Calculated properties

HSE06 hybrid DFT gives substitutional Sn on the Pb site in clausthalite (lead monoselenide) (remark: this method missed its lab check) an only stable charge state of 0.00 e.
HSE06 hybrid DFT predicts that Pd in an interstitial position in AlSb (aluminium antimonide) [F$\bar{4}$3m, No. 216] (remark: a lower state may be missing; this method missed its lab check) has an only stable charge state of 0.00 e.
r²SCAN+rVV10 with HSE06 band edges gives Te on Se's site in As2Se3 [C2/m] (on the 4i site with 3 As neighbours at a mean 2.62 Å) (remark: a lower state may be missing; this method missed its lab check) an only stable charge state of 0.00 e.
HSE06 hybrid DFT gives P on As's site in Al2SbAs [P-4m2] (an ordered alloy) an only stable charge state of 0.00 e.
HSE06 hybrid DFT gives substitutional Sr on the Zn site in MgZn$_{3}$Se$_{4}$ [P$\bar{4}$3m, No. 215] (chemically ordered alloy) an only stable charge state of 0.00 e.
r²SCAN with HSE06 band edges predicts that Er on Al's site in YAG (Y3Al5O12) [Ia-3d] (on the 16a site with 6 O neighbours at a mean 1.92 Å) has an only stable charge state of 0.00 e.
r²SCAN with HSE06 band edges gives substitutional Sc on the Al site in InAl$_{3}$As$_{4}$ [P$\bar{4}$3m, No. 215] (chemically ordered alloy) an only stable charge state of 0.00 e.
DD-RSH-CAM predicts that interstitial Pt in galena (PbS) [Fm-3m] (remark: a lower state may be missing; a further charge may be stable; this method missed its lab check) has an only stable charge state of 0.00 e.
r²SCAN+rVV10 with HSE06 band edges predicts that substitutional P on the Bi site in BiSbTe$_{3}$ [P2/m, No. 10] (chemically ordered alloy) (remark: this method missed its lab check) has an only stable charge state of 0.00 e.
r²SCAN with HSE06 band edges gives substitutional Ta on the Nb site in ferroelectric lithium metaniobate (remark: a further charge may be stable) an only stable charge state of 0.00 e.
DD-RSH-CAM predicts that substitutional Sc on the Ga site in GaAl$_{3}$P$_{4}$ [P$\bar{4}$3m, No. 215] (chemically ordered alloy) has an only stable charge state of 0.00 e.
HSE06 hybrid DFT gives interstitial Pt in rhombohedral Sb2Te3 [R-3m] (remark: a lower state may be missing; a further charge may be stable; this method missed its lab check) an only stable charge state of 0.00 e.
HSE06 hybrid DFT gives substitutional Cd on the Zn site in sphalerite zinc monoselenide an only stable charge state of 0.00 e.
DD-RSH-CAM predicts that substitutional Ga on the Al site in Al$_{4}$Sb$_{3}$As [P$\bar{4}$3m, No. 215] (chemically ordered alloy) has an only stable charge state of 0.00 e.